reaction Ru(EtCp)2* + O* → Ru(cyclo[C(CHCH3)CHCHCHCH])(EtCp)* + OH* on Ru(0001) / harmonic transition-state theory on optB88-vdW//rev-vdW-DF2 (remark: the same calculation in rev-vdW-DF2 missed its lab check on barriers; an adsorbate's ring lies on the surface, and has nearly left its metal; no saddle, and the path may rise further) / base-10 logarithm of the per-site reverse rate constant in s⁻¹ at 300 °C and unit coverages -9.4
bare Co(0001), C atom (in C2H6Al; bonded to 3 H and Al; one of 2 alike) of the adsorbed product of the step AlMe3 → AlMe2* + Me*, coverage 1.19 per nm² / r²SCAN on r²SCAN+rVV10 geometries (remark: the product may have lower forms) / ground-state partial charge on C from Bader analysis -0.69 e / Q_Bader of C (final state, incl. core-hole charge) -1.34 e / screening electrons gained by the adsorbate with the core hole (Bader count, which overstates charge transfer) 0.61 / initial-state C 1s CLS range over like atoms (max − min) 0.13 eV
(10-10) face of beta-Si3N4 carrying 4.5 NH2 sites and 4.5 NH sites per nm², band of the bend of NH bonded to two Si (2 modes per cell) at the reacting site before the step N-H* + Hf(NMe2)4 → N-Hf(NMe2)3* + HNMe2, cell area 1.3 nm² / r²SCAN+rVV10 (remark: such values missed their lab check in r2SCAN+rVV10) / lowest harmonic frequency in the band 1157 cm⁻¹ / maximum harmonic wavenumber among the band's modes 1167 cm⁻¹
BN in No. 194, hexagonal layered structure stretched along [2-1-10], all other stress components relaxed / r²SCAN+rVV10 (remark: past the first instability in r2SCAN+rVV10) / lowest normal-mode frequency of a small supercell at tensile strain ε = 25% (centre-of-mass translations omitted, negative for an unstable mode) 2.22 THz / lowest normal-mode frequency of a small supercell at tensile strain ε = 27.5% (centre-of-mass translations omitted, negative for an unstable mode) -5.46 THz